Simulation summary

* HfCoCuS$_{4}$ in Imma: r²SCAN shifted to the HSE06 gap refractive index along the a axis at 589 nm 3.79, b-axis refractive index at 589 nm 3.46, real part of the refractive index for E ∥ c at 589 nm 4.07
* PbO$_{2}$ in I4$_{1}$/amd: r²SCAN shifted to the HSE06 gap n$_{o}$(589 nm) 2.61, real part of the refractive index for E ∥ c at 589 nm 3.02; vs observed: PbO2 (plattnerite, P42/mnm): refractive index = 2.3 (in the basal plane); PbO2 (rutile, P42/mnm): refractive index = 2.25 (at 589 nm, along c)
* Cd$_{2}$RbCs$_{3}$Br$_{8}$ in P$\bar{3}$m1: r²SCAN+rVV10 shifted to the HSE06 gap n$_{o}$(589 nm) 1.70, real part of the refractive index for E ∥ c at 589 nm 1.76
* PdRaO$_{2}$ in Cmcm: r²SCAN shifted to the HSE06 gap refractive index along the a axis at 589 nm 2.26, b-axis refractive index at 589 nm 2.12, real part of the refractive index for E ∥ c at 589 nm 2.53
* brannerite-type MgV2O6 in C2/m: r²SCAN shifted to the HSE06 gap refractive index n for 589 nm light polarised almost normal to the a–b plane 2.17, b-axis refractive index at 589 nm 2.28, index of refraction at 589 nm along a principal axis tilted 6° from a 2.45
* W$_{2}$FeLi$_{4}$SbO$_{12}$ in P1: r²SCAN+U shifted to the HSE06 gap 589 nm refractive index for polarization 40° off the c-axis 2.27, index of refraction at 589 nm along a principal axis tilted 30° from a 2.28, principal refractive index at 589 nm (29° from b) 2.32
* α-Ti(HPO$_{4}$)$_{2}$·H$_{2}$O: r²SCAN+rVV10 shifted to the HSE06 gap refractive index at 589 nm normal to the ab plane 1.74, refractive index along the a axis at 589 nm 1.79, b-axis refractive index at 589 nm 1.80
* Pu$_{2}$BiK$_{3}$S$_{6}$ in C2/m: r²SCAN+rVV10 shifted to the HSE06 gap refractive index at 589 nm normal to the ab plane 2.15, principal refractive index at 589 nm (29° from b) 2.35, index of refraction at 589 nm along a principal axis tilted 29° from a 2.38
* C$_{11}$H$_{7}$ClFN$_{3}$O in Cc: r²SCAN+rVV10 shifted to the HSE06 gap b-axis refractive index at 589 nm 1.69, index of refraction at 589 nm along a principal axis tilted 43° from a 1.92, 589 nm refractive index for polarization 32° off the c-axis 2.10
* Mo$_{6}$NaCl$_{13}$ in P$\bar{1}$: r²SCAN+U+rVV10 shifted to the HSE06 gap 589 nm refractive index for polarization 29° off the c-axis 2.51, principal refractive index at 589 nm (10° from b) 2.52, index of refraction at 589 nm along a principal axis tilted 48° from a 2.55
* IrSr$_{2}$RbO$_{5}$ in Immm: r²SCAN shifted to the HSE06 gap refractive index along the a axis at 589 nm 0.45, b-axis refractive index at 589 nm 2.62, real part of the refractive index for E ∥ c at 589 nm 2.27
* baddeleyite-type TiO2 in P21/c: r²SCAN shifted to the HSE06 gap real part of the refractive index for E ∥ c at 589 nm 2.47, RI (589 nm, ⊥ bc plane) 2.59, b-axis refractive index at 589 nm 2.61; vs observed: TiO2 (phase not stated): refractive index = 2.55 (single crystal, at 633 nm, in the basal plane); TiO2 (rutile, P42/mnm): refractive index = 2.7 (at 1000 nm, along c)
* ZnN$_{6}$ in P2$_{1}$/c: r²SCAN+rVV10 shifted to the HSE06 gap index of refraction at 589 nm along a principal axis tilted 19° from a 1.55, b-axis refractive index at 589 nm 2.04, 589 nm refractive index for polarization 40° off the c-axis 2.19
* Cu$_{2}$BiTlCl$_{6}$ in R$\bar{3}$: r²SCAN+rVV10 shifted to the HSE06 gap n$_{o}$(589 nm) 2.19, real part of the refractive index for E ∥ c at 589 nm 1.99
* BaNb3O7N in Cm: r²SCAN shifted to the HSE06 gap index of refraction at 589 nm along a principal axis tilted 14° from a 2.22, 589 nm refractive index for polarization 15° off the c-axis 2.39, b-axis refractive index at 589 nm 2.47
* AuLaSrSe$_{3}$ in P2$_{1}$/m: r²SCAN+rVV10 shifted to the HSE06 gap refractive index at 589 nm normal to the ab plane 2.81, b-axis refractive index at 589 nm 2.85, refractive index along the a axis at 589 nm 3.09
* Sr(OH)F in Pmn21: r²SCAN shifted to the HSE06 gap refractive index along the a axis at 589 nm 1.52, b-axis refractive index at 589 nm 1.51, real part of the refractive index for E ∥ c at 589 nm 1.51
* NdPr$_{4}$N$_{5}$ in I4: r²SCAN shifted to the HSE06 gap n$_{o}$(589 nm) 2.84, real part of the refractive index for E ∥ c at 589 nm 3.08
* C12H14Br2I4N2Pb in P21/c: r²SCAN shifted to the HSE06 gap + SOC b-axis refractive index at 589 nm 2.15, index of refraction at 589 nm along a principal axis tilted 26° from a 2.25, 589 nm refractive index for polarization 36° off the c-axis 2.33
* Pa$_{2}$BrCl$_{8}$ in C2/m: r²SCAN+rVV10 shifted to the HSE06 gap 589 nm refractive index for polarization 25° off the c-axis 1.50, index of refraction at 589 nm along a principal axis tilted 17° from a 1.86, b-axis refractive index at 589 nm 1.97
* VCaSi$_{4}$O$_{10}$ in P4/ncc: r²SCAN+U shifted to the HSE06 gap n$_{o}$(589 nm) 1.62, real part of the refractive index for E ∥ c at 589 nm 1.64
* Eu(SH)Br in P63mc: r²SCAN+rVV10 shifted to the HSE06 gap n$_{o}$(589 nm) 2.00, real part of the refractive index for E ∥ c at 589 nm 1.87
* Rb3Mg2USe6 in C2/m: r²SCAN+rVV10 shifted to the HSE06 gap refractive index at 589 nm normal to the ab plane 2.37, index of refraction at 589 nm along a principal axis tilted 32° from a 2.58, principal refractive index at 589 nm (32° from b) 2.59
* Ta$_{2}$CrCa$_{2}$O$_{8}$ in P$\bar{1}$: r²SCAN+U shifted to the HSE06 gap 589 nm refractive index for polarization 31° off the c-axis 2.01, principal refractive index at 589 nm (34° from b) 2.03, index of refraction at 589 nm along a principal axis tilted 39° from a 2.10